| Formula | Method | Remark | Result |
|---|---|---|---|
| P42/mnm FeF2(001) on R-3m MgAl2Se4(0001) | r2SCAN+rVV10 with HSE06 band edges | - | valence band offset of FeF2 with respect to MgAl2Se4 0.38 eV; conduction band offset of FeF2 with respect to MgAl2Se4 2.13 eV |
| largely disordered TlW/amorphous hafnium silicate interface, with 2 O/nm² at the interface | r2SCAN | a learned potential made the glass | work function of the separated electrode 3.677 eV; unrelaxed Wad 1.241 J m⁻² |
| β-Ga1.75In0.25O3/β-Al0.75In0.5Ga0.75O3 heterojunction (substrate: β-Ga2O3(010)) | a dielectric-dependent hybrid with spin–orbit coupling | - | conduction band offset of β-Al0.75In0.5Ga0.75O3 with respect to β-Ga1.75In0.25O3 0.190 eV; computed bandgap of β-Ga1.75In0.25O3 4.846 eV; computed bandgap of β-Al0.75In0.5Ga0.75O3 4.960 eV |
| PtCoO2 (0001) (R-3m) on pentamolybdenum trisilicide (110) (I4/mcm) | r2SCAN+rVV10 | - | work of separation (WoS) 6.42 J m⁻²; shortest nearest-neighbor distance across the interface 2.45 angstrom; junction contact potential 0.82 eV |
| molybdenum contact on beryllium telluride (001) | r2SCAN | - | γ_int 1.80 J m⁻² |
| Ti5Al2C3 (0001) (R-3m) on tin telluride (111) (Fm-3m) | r2SCAN+rVV10 | this method failed a lab check: work of separation | work of separation (WoS) 2.75 J m⁻² |
| I-42d MgSiAs2(101) on I-42d ZnSnP2(101), fit 2 | r2SCAN+rVV10 with dielectric-dependent hybrid r2SCAN band edges | not checked against measurements | valence band offset of MgSiAs2 with respect to ZnSnP2 -0.22 eV; conduction band offset of MgSiAs2 with respect to ZnSnP2 -0.03 eV |
| largely disordered Be3Zr/amorphous hafnium oxide interface, with 4.5 O/nm² at the interface | r2SCAN | a learned potential made the glass; this method failed its lab check | effective work function 3.507 eV |
| Ba4Ta2O9 (10-10) (P63/m) on cadmium sulfide (110) (F-43m) | r2SCAN+rVV10 | - | work of separation (WoS) 0.63 J m⁻²; shortest nearest-neighbor distance across the interface 2.17 angstrom; interface dipole potential step ΔV -2.00 eV |
| titanium carbide (100) (Fm-3m) on magnesium chloride (0001) (P-3m1) | r2SCAN+rVV10 | - | shortest nearest-neighbor distance across the interface 3.12 angstrom; interface dipole potential step ΔV 0.60 eV |
| Mo3Al/amorphous hafnium silicate interface | r2SCAN | a learned potential made the glass | work function of the separated electrode 4.099 eV; unrelaxed Wad 1.144 J m⁻² |
| gold (111) bonded to antifluorite-structured lithium oxide (111) | r2SCAN+rVV10 | this method failed a lab check: a work of adhesion's change between two substrates | interfacial cleavage energy 0.68 J m⁻²; work of adhesion (capped at twice the metal surface energy) 0.68 J m⁻²; contact angle 116 deg |
| ZrRu (100) (Pm-3m) on indium oxide (100) (Ia-3) | r2SCAN+rVV10 | - | shortest nearest-neighbor distance across the interface 1.99 angstrom |
| FeNi3 (100) (Pm-3m) on a strontium oxide (100) (Fm-3m) substrate | r2SCAN+rVV10 with HSE06 band edges | this method failed a lab check: a barrier's change between two metals on one substrate | n-type Schottky barrier 0.96 eV; p-type Schottky barrier 3.81 eV |
| WTeSe/ZrSeS heterobilayer | HSE06 with r2SCAN's spin-orbit shift | - | computed bandgap of ZrSeS 1.376 eV; computed bandgap of WTeSe 1.493 eV |
| Hf2Pd on SiGe(110) | r2SCAN with HSE06 band edges | this method failed its lab check | n-type Schottky barrier 0.48 eV; p-type Schottky barrier 0.56 eV |
| P63/mmc WSe2(0001) on P63/mmc TlInS2(0001) | r2SCAN+rVV10 with HSE06 band edges | - | valence band offset of WSe2 with respect to TlInS2 -0.83 eV; conduction band offset of WSe2 with respect to TlInS2 -0.20 eV |
| Te3SeO8 (001) (P-1) deposited on germanium (110) (Fd-3m) | r2SCAN+rVV10 with HSE06 band edges | - | valence band offset of Te3SeO8 with respect to Ge -3.22 eV; conduction band offset of Te3SeO8 with respect to Ge 0.03 eV |
| P-62m Pd2Si(10-10) on Pmmn CrSBr(001) | r2SCAN+rVV10 with HSE06 band edges | this method failed a lab check: a barrier's change between two metals on one substrate | n-type Schottky barrier 0.33 eV; p-type Schottky barrier 1.40 eV |
| K3OI (100) (Pm-3m) on zirconia (110) (Fm-3m) | r2SCAN+rVV10 | - | work of separation (WoS) 1.67 J m⁻²; shortest nearest-neighbor distance across the interface 2.05 angstrom; interface dipole potential step ΔV -3.04 eV |
| In0.75Ga0.25As0.75Sb0.25/InSb0.125As0.875 heterojunction (substrate: Al0.75Ga0.25Sb(001)) | HSE06 with spin–orbit coupling | - | conduction band offset of InSb0.125As0.875 with respect to In0.75Ga0.25As0.75Sb0.25 -0.044 eV; valence band offset of In0.75Ga0.25As0.75Sb0.25 with respect to InSb0.125As0.875 0.111 eV; computed bandgap of In0.75Ga0.25As0.75Sb0.25 0.051 eV; computed bandgap of InSb0.125As0.875 0.118 eV |
| C2/m TaAs2(100) on P31c Si3N4(10-10) | r2SCAN+rVV10 | - | shortest nearest-neighbor distance across the interface 1.83 angstrom; interface dipole potential step ΔV -1.44 eV |
| HfSi2 on Si(001), with segregated Ti | r2SCAN | - | γ_int 0.77 J m⁻² |
| R-3m GeSb2Te4(0001) on Pnma SrV2O6(100) | r2SCAN+rVV10 with HSE06 band edges | - | valence band offset of GeSb2Te4 with respect to SrV2O6 3.77 eV |